Computed values

crystal, space group, theory, magnetic moment [μB per atom]
Rh₆RuTi, "P4/mmm, No. 123", r2SCAN, 0.20
Fe₅Sc, "F4̄3m, No. 216", r2SCAN, 1.92
Mo₂O₈P, "P2₁2₁2₁, No. 19", r2SCAN+U, 0.09
TaYEu₂O₆, "P2₁/c, No. 14", r2SCAN, 0.00
Cu₄CoSc₅, "P4/mmm, No. 123", r2SCAN, 0.00
Zn₆TiZr₅, "Cmmm, No. 65", r2SCAN, 0.00
Mg₂CuF₆, "Cmce, No. 64", r2SCAN, 0.11
ReSr₃O₆, "P2₁/c, No. 14", r2SCAN, 0.10
UPt₃Rb₂Se₆, "Fmmm, No. 69", r2SCAN+rVV10, 0.17
Mn₃P₄O₁₄, "P1̄, No. 2", r2SCAN+U, 0.62
Co₆MgAs₃P, "P6̄m2, No. 187", r2SCAN, 0.00
HgWCl4, P-1, r2SCAN+U+rVV10, 0.00